At the DFT (r2SCAN) level, MgZn3Se4 (space group P-4m2) shows a net magnetic moment of 0.00 μB/atom. At the r²SCAN+U level, strontium cobalt iridium oxide (Sr3Co2IrO9) (space group P-3m1) shows a volume of 11.8 Å³/atom. At the r²SCAN+rVV10 level, Tl2RbIBr2 (space group P-3m1) shows a net magnetic moment of 0.00 μB/atom. According to r²SCAN+rVV10, vanadium molybdenum oxide (V2MoO8) (space group P2_1/m) has a bulk modulus of 91 GPa. According to DFT (r2SCAN), the Lu-Pa-Pt compound LuPaPt2 (space group Fm-3m) (remark: the magnetic order is undecided) has a net magnetic moment of 0.14 μB/atom. At the r²SCAN+rVV10 level, potassium chromium bromide (K2CrBr4) (space group Cmce) (remark: the magnetic order is undecided) shows a net magnetic moment of 0.57 μB/atom. At the DFT (r2SCAN) level, strontium bismuth oxide (Sr4Bi2O) (space group I4/mmm) shows a bulk modulus of 42 GPa. At the r²SCAN+U level, calcium lutetium iron oxide (CaLuFeO4) (space group P4/nmm) shows a density of 6.58 g/cm³ and an energy above competing phases of 133 meV/atom. At the r²SCAN+U level, iron fluoride (FeF3) (space group Immm) shows a computed band gap of 3.66 eV. At the DFT (r2SCAN) level, SrThF6 (space group Cmmm) shows a volume of 13.6 Å³/atom. At the DFT (r2SCAN) level, SrB8O7N4 (space group P1) shows a bulk modulus of 78 GPa. According to r²SCAN+rVV10, harmonic, thallium copper sulfide (TlCuS) (space group P4/nmm) has a lowest optical phonon at Γ (negative if imaginary) by r2SCAN of 34 cm⁻¹, a highest phonon at Γ without the LO shift by r2SCAN of 274 cm⁻¹, a lowest phonon among the waves that double the cell (negative if imaginary) by r2SCAN of 19 cm⁻¹, a most imaginary phonon (negative, or 0 if there is none) by r2SCAN of 0 cm⁻¹, a top of the phonon spectrum by r2SCAN of 274 cm⁻¹ and a mean phonon frequency by r2SCAN of 112 cm⁻¹. At the r²SCAN+rVV10 level, the Li-La-Bi compound LiLaBi2 (space group P4/nmm) shows a density of 8.29 g/cm³, an energy above competing phases of -26 meV/atom, a cohesive energy of 3.64 eV/atom and a states at Fermi level of 0.32 per eV per atom. At the DFT (r2SCAN) level, La2Bi2Ti3O12 (space group Fmm2) shows a net magnetic moment of 0.00 μB/atom. At the hybrid DFT (HSE06) level, HoO2H (space group P6_3mc) (remark: 4f levels left out) shows a computed least direct gap of 6.04 eV. At the r²SCAN+D4 level, LiBH4 (space group F-43m) shows a density of 0.79 g/cm³ and an energy above competing phases of 58 meV/atom. Measurements on LiBH4 (Pnma) find a density of 0.67 g/cm³.